Simulation summary

rhombohedral HgAlPSe (R3m) by r2SCAN => electron band mass 0.10 m₀
cubic BaTiF6 (Fm-3m) by AM05 (remark: doubtful) => electron band mass 5.15 m₀
rhombohedral Y2InAlS6 (R3) by PBEsol (remark: doubtful) => electron band mass 0.72 m₀
Al3PAsSb (C2221) by BEEF-vdW (remark: doubtful) => electron band mass 0.34 m₀
hexagonal CsZnP (P6_3/mmc) by r2SCAN => electron band mass 0.37 m₀
rock-salt SrO, at 16 GPa by AM05 => electron band mass 0.47 m₀ [measured: SrO (Fm-3m) at ambient pressure: electron mass 0.77 m_e (polaron, Hall mobility)]
rhombohedral KB2BiO6 (R-3) by r2SCAN+D3(BJ) => electron band mass 1.06 m₀
trigonal Cd5ZnSe4Te2 (P3m1) by r2SCAN => electron band mass 0.09 m₀